First-principles data

corundum (aluminum(III) oxide), W_{Al} defect by DD-RSH-CAM (remark: spin-orbit coupling matters here, and is left out; less sure for a partly filled d or f shell; the host's gap may be too wide) -> (3+/2+) level relative to the valence band maximum 3.27 eV, (3+/2+) level's depth below the conduction band minimum 6.71 eV, (2+/1+) level relative to the valence band maximum 4.18 eV, (2+/1+) level's depth below the conduction band minimum 5.80 eV, (1+/0) level relative to the valence band maximum 5.35 eV, donor ionization energy (1+/0) 4.63 eV
chlorine–iridium neutral-atom pair in isolation, lowest-energy electronic solution found, vs. two non-interacting atoms by scalar-relativistic LDA (remark: not checked against measurements) -> potential energy of interaction with the atoms 0.3 Å apart 7598.7 eV, potential energy of interaction with the atoms 0.35 Å apart 5088.8 eV, potential energy of interaction with the atoms 0.4 Å apart 3518.1 eV, potential energy of interaction with the atoms 0.45 Å apart 2479.1 eV, potential energy of interaction with the atoms 0.5 Å apart 1783.6 eV, potential energy of interaction with the atoms 0.6 Å apart 985.4 eV
dried a-SiO₂ slab with a free OH coverage of 1.4 nm⁻² and strained Si exposed at the surface, S atom (bonded to H and C, and to Si of the surface) of intact adsorbed MeSH, surface coverage 0.69 nm⁻² by HSE06 ΔSCF on r2SCAN+rVV10 geometries (remark: its lab check passed, but had no case like this; one small patch, and a learned potential made the glass; the surface is metastable, as it has a lower form) -> S 2p3/2 binding energy (referenced to the vacuum level of the adsorbate-free surface, calibrated to one measured line) 171.24 eV
adlayer of tmm on Al-terminated RuAl(100), 1.07 nm² cell, tmm: trimethylenemethane by rev-vdW-DF2 -> work function at a coverage of 0.9 per nm² 3.59 eV, Bader net charge per adsorbed species (mean) at 0.9/nm² -1.56 e, work function at a coverage of 1.9 per nm² 3.76 eV, Bader net charge per adsorbed species (mean) at 1.9/nm² -1.55 e, work function at a coverage of 2.8 per nm² 3.92 eV, Bader net charge per adsorbed species (mean) at 2.8/nm² -1.53 e
one Ir atom on free-standing graphene with a six-atom hole (one ring) whose 6 rim atoms are replaced by O by r2SCAN+rVV10 (remark: not checked against measurements; assumes that the spin changes freely) -> activation energy for penetration of the sheet from the site where it lands 1.87 eV
a vacancy of O at the 180° domain wall on (110) in polar orthorhombic (Pca21) HfO2, with the tetragonal pattern reversed and the polar layers in register, charge 0, defect at (0.25, 0.75, 0.25) of the non-polar parent's cell, 3-fold O site, one defect per 73 Å² of wall, wall moving with oxygen crossing the cation plane by r2SCAN on r2SCAN+rVV10 geometries (remark: not checked against measurements; depends on the cell's width) -> barrier to the wall stepping through the defect in the more favorable direction 0.261 eV, E_b (wall step through the defect, harder direction) 0.530 eV, E_a for domain-wall motion past the defect (overall, easy direction) 0.604 eV, overall activation energy for the domain wall to cross the defect, harder direction 0.613 eV, ΔE‡ for motion of the undefected domain wall, same area of wall 0.283 eV
substrate-free ZrO₂ film 8 cation layers thick, cut parallel to the (100) plane of the tetragonal P42/nmc crystal, indexed with a = 3.6 Å, b = 3.6 Å, c = 5.2 Å, coverage of 3 NH₃ per 37 Å² on each surface by one-shot HSE06 on r2SCAN+rVV10 orbitals and geometries (remark: not checked against measurements) -> surface energy per unit area (mean of both faces, relative to the crystal and free NH3 at 0 K) 0.38 J/m2, energy above the monoclinic bulk (space group P21/c), with NH₃ referenced to the free molecule at 0 K 208.3 meV per cation, parent-crystal ΔE vs. bulk monoclinic (P21/c) 96.6 meV per cation
Ta5P3 (Pnma) by rev-vdW-DF2 (remark: not checked against measurements) -> enthalpy of formation at 298 K from solid Ta and black phosphorus (harmonic approximation) -0.770 eV/atom
4H-carborundum, Na_{C} defect, 4H polytype, hexagonal C site, charge state +3, Na relaxed off-center, resembling a vacancy-interstitial pair, free-carrier scattering neglected, defect concentration 1×10²⁰ cm⁻³, directionally averaged by PBEsol (partly with r2SCAN force constants) + T-matrix and Boltzmann transport (remark: the same calculation in r2SCAN missed its lab check on dopants that give free carriers; the defect's scattering is probably a little low; from a small supercell, whose images affect the defect strongly; rough, as a distortion around the defect is nearly unstable) -> κ_lat at 300 K with boundary scattering (L = 20 nm) 22.1 W/mK, κ_lat at 300 K with boundary scattering (L = 100 nm) 42.9 W/mK, κ_lat at 300 K with boundary scattering (L = 1000 nm) 67.0 W/mK
vacancy-compensated Ca-doped ZrO₂ in the antipolar Pbca structure, 3.12% Ca on cation sites, 1.56% V_O on O sites, lattice-matched to the polar phase's (111) plane under +1% biaxial strain, own minimum-energy orientation, cation disorder from a single Zr₃₁CaO₆₃ SQS by r2SCAN+rVV10 -> mean q_B(Ca) 1.59 e, mean q_B(Zr) 2.69 e, mean q_B(O) -1.35 e
polar orthorhombic (Pca21) ZrO2 with Sr on 3.12% of the cation sites and Ta on 6.25% of the cation sites, stress-free, one quasi-random Zr29Ta2SrO64 cell, single domain, axis 1 the long one and 3 along the polarization as counted from fluorite by r2SCAN+rVV10 (remark: not checked against measurements) -> e33 -1.67 C m⁻², e31 -1.83 C m⁻², e32 -1.87 C m⁻², e15 -0.24 C m⁻², e24 0.78 C m⁻²
bare Ru(0001) slab, reaction Hf(NMe2)4 → Hf(NMe2)3* + NMe2* (Hf(NMe2)4 = tetrakis(dimethylamido)hafnium) at a full inhibitor layer of 1,3-dimethylimidazol-2-ylidene (bound by IMe → C5H7N2* + ½ H2; 3.8 per nm²), 1.57 nm² surface unit cell by r2SCAN+rVV10 (remark: not checked against measurements; from a constrained structure, not a true saddle) -> energy of the transition state with respect to the separated reactants 6.52 eV, activation barrier relative to the adsorbed state 7.25 eV, TS energy on the inhibited surface relative to that on the uninhibited surface, each at its best site 9.71 eV
amorphous In-Ga-Zn-O (In:Ga:Zn = 2:1:1), O atom (bonded to 2 In and 1 Zn; 3.77 Å from the defect) at interstitial H (charge -1; as a hydroxyl; nearest metals Zn at 2.3 Å, In at 2.6 Å, In at 2.7 Å, In at 3.0 Å and In at 3.0 Å) by HSE06 on r2SCAN geometries (remark: such values missed their lab check; a learned potential made the glass; it may ionize in a larger cell; metals trap two of the electrons, and in HSE06 such forms are almost never as stable as charge +1) -> ¹⁷O quadrupolar coupling constant C_Q 4.97 MHz
PtSi (Pnma), free-standing 0.56 nm thick (100) film, 8 atomic layers, both faces Si-terminated and cut 0.96 Å above the next Pt layer by r2SCAN meta-GGA -> density of states at the Fermi level 0.610 states/(eV atom)
gaseous RuHCl⁺, quartet, cation of: chlorohydridoruthenium by ωB97X-D3(BJ) -> E_ZPE 0.205 eV
the gas-phase dissociation TeH(NEtMe) → TeH + NEtMe by CCSD(T)//ωB97X-D3(BJ) (remark: not checked against measurements) -> bond dissociation energy at 0 K 1.69 eV